First-principles data

Within RPBE//rev-vdW-DF2, the reaction HCOOH* → HCO* + OH* on Ru(10-15) precovered with 1.8 (Cp) per nm² (1.69 nm² cell) (remark: the clean surface's cell may differ in width) is found to have a ΔΔE_TS (covered − clean, each vs. gas phase) of 0.24 eV.